Computed values

amorphous hafnium-oxygen (33.3 at.% Hf and 66.7 at.% O), magnesium substituting for hafnium (Mg_Hf), mean over sites
functional: HSE06 hybrid DFT
remark: this method failed its lab check; a learned potential made the glass
transition level above valence band (-1/-2): 1.32 eV
transition level below conduction band (-1/-2): 4.30 eV

amorphous ZnGeWOx (Zn:Ge:W = 77:13:10)
functional: r2SCAN+rVV10
remark: a learned potential made the glass
harmonic heat capacity (100 K): 0.217 J/(g K)
harmonic heat capacity (150 K): 0.304 J/(g K)
harmonic heat capacity (200 K): 0.369 J/(g K)
harmonic heat capacity (250 K): 0.417 J/(g K)
harmonic heat capacity (300 K): 0.453 J/(g K)
harmonic heat capacity (400 K): 0.499 J/(g K)